When tin on the indium site in SrMg5In2 [Immm] (site fraction 1/6) is calculated with DFT (PBEsol), the ΔE_sub is -0.4 eV.

When bismuth on the scandium site (next to 3 Ge, 10 Sc and 2 Te) in Sc10Ge3Te3 [P-62m] (site fraction 1/20) is calculated with r²SCAN+rVV10+SOC, the ΔE_sub is 2.0 eV.

When Br substituting for B in TiB [Pnma] (1 in 16) is calculated with r2SCAN meta-GGA, the ΔE_sub is 3.7 eV.

When indium on a lattice site in gold (site fraction 1/27) is calculated with r²SCAN+SOC (remark: doubtful: it includes the strain energy of another functional's geometry), the ΔE_sub is -0.8 eV.

When Sn substituting for In (next to 6 Ag and 2 In) in Sr3Ag8In3 [C2/m] (1 in 6) is calculated with HSE06 hybrid DFT (remark: doubtful: it includes the strain energy of another functional's geometry), the ΔE_sub is 0.0 eV.

When Si substituting for Sb (site 3 of 4) in GaAl4AsSb4 [R3m] (1 in 28) is calculated with r2SCAN meta-GGA (remark: doubtful), the ΔE_sub is 1.3 eV.

When bismuth on the arsenic site (next to 1 Al, 1 Ga and 2 In) in InGaAlAs3 [C2] (site fraction 1/18) is calculated with DFT-LDA (remark: doubtful: it includes the strain energy of another functional's geometry), the ΔE_sub is 1.1 eV.

When Ag substituting for Cd in CdZn3O4 [Pmn21] (1 in 4) is calculated with DFT-LDA (remark: doubtful: it includes the strain energy of another functional's geometry), the ΔE_sub is 3.0 eV.

When titanium on the magnesium site in magnesium orthogermanate [I4_1/amd] (site fraction 1/8) is calculated with HSE06 hybrid DFT (remark: doubtful: it includes the strain energy of another functional's geometry), the ΔE_sub is 1.3 eV.

We ran BEEF-vdW on indium on the cadmium site (site 5 of 6) in MgCd6Se3Te4 [R3m] (site fraction 1/18) (remark: doubtful: it includes the strain energy of another functional's geometry) and found that its ΔE_sub is 0.6 eV.

We ran DFT (PBEsol) on palladium on the rhodium site (site 2 of 3) in La2Rh4AgAs3 [C222] (site fraction 1/12) and found that its ΔE_sub is 0.3 eV.

When osmium on the iron site (next to 8 Al) in ordered FeGa0.25Al0.75 [Pmmm] (site fraction 1/16) is calculated with SOGGA (remark: doubtful: it includes the strain energy of another functional's geometry), the ΔE_sub is 0.2 eV.